Simulation summary

[DD-r2SCAN] monoclinic HfO2 (P21/c), interstitial B, net spin 1 μB at charge -2 and 0 μB at charge -3, in a metastable form at charge -3 (remark: one charge is never the lowest (negative U)): mass-weighted displacement ΔQ between the charge states (-2/-3) = 2.91 amu^½ Å, largest displacement of an atom between the charge states (-2/-3) = 0.15 Å
[HISS] diamond cubic Si, Bᵢ defect, M_tot = 1 μ_B at q = 0, M_tot = 0 μ_B at q = -1 (remark: one charge is never the lowest (negative U)): mass-weighted displacement ΔQ between the charge states (0/-1) = 2.19 amu^½ Å, largest displacement of an atom between the charge states (0/-1) = 0.26 Å
[DD-r2SCAN] beta-Si₃N₄ (#176), Cᵢ defect, M_tot = 1 μ_B at q = +3, M_tot = 0 μ_B at q = +2, metastable state at q = +2: mass-weighted displacement ΔQ between the charge states (+3/+2) = 1.56 amu^½ Å, largest displacement of an atom between the charge states (+3/+2) = 0.22 Å
[HISS] 4H-SiC (#186), B_{C} defect, k configuration on the C sublattice, M(q = +1) = 2 μ_B, M(q = 0) = 1 μ_B: mass-weighted displacement ΔQ between the charge states (+1/0) = 0.84 amu^½ Å, largest displacement of an atom between the charge states (+1/0) = 0.09 Å